Simulation summary

Calculations on InAlP<sub>2</sub>:C (space group P-4m2) with C substituting 6.25% of P, [C_P] = 1.4×10²¹ cm⁻³ (neutral dopants arranged periodically in an ordered alloy, cell fixed to the undoped r2SCAN cell) with DFT (r2SCAN) (remark: not checked against measurements) yield an average linear lattice strain if the cell were allowed to relax of -0.952 %, a (c − c₀)/c₀ expected on cell optimisation of -0.644 %, a stress-free strain perpendicular to c of -1.106 %, a doping-induced linear strain coefficient β (ε = βN) of -7.00 Å³ and a calculated ΔE<sub>g</sub> from dopant-induced strain only of -0.066 eV. With r2SCAN+rVV10, we obtain for 2H-WSe2 (P63/mmc) with Mo on 4.17% of the W sites (6.7×10²⁰ cm⁻³) (bulk layered crystal, periodic array of neutral dopants, at the undoped r2SCAN+rVV10 lattice) (remark: not checked against measurements) an average linear lattice strain if the cell were allowed to relax of 0.003 %, a (c − c₀)/c₀ expected on cell optimisation of -0.013 %, a stress-free strain perpendicular to c of 0.010 %, a doping-induced linear strain coefficient β (ε = βN) of 0.04 Å³ and a calculated ΔE<sub>g</sub> from dopant-induced strain only of -0.001 eV. Calculations on bulk GaAs (F-43m) in which 3.12% of the gallium sites are occupied by lead (impurity density 6.9×10²⁰ cm⁻³) (periodic dopants in charge state q = 0, undoped lattice parameters from r2SCAN) with DFT (r2SCAN) yield an average linear lattice strain if the cell were allowed to relax of 0.504 % and a doping-induced linear strain coefficient β (ε = βN) of 7.35 Å³. With DFT (r2SCAN), we obtain for Zr-substituted α-Ga<sub>2</sub>O<sub>3</sub> (R-3c, 1.56% Zr on the Ga site, 6.5×10²⁰ cm⁻³) (periodic dopants in charge state q = 0, undoped lattice parameters from r2SCAN) (remark: not checked against measurements) an average linear lattice strain if the cell were allowed to relax of 0.309 %, a (c − c₀)/c₀ expected on cell optimisation of 0.283 %, a stress-free strain perpendicular to c of 0.322 %, a doping-induced linear strain coefficient β (ε = βN) of 4.77 Å³ and a calculated ΔE<sub>g</sub> from dopant-induced strain only of -0.104 eV.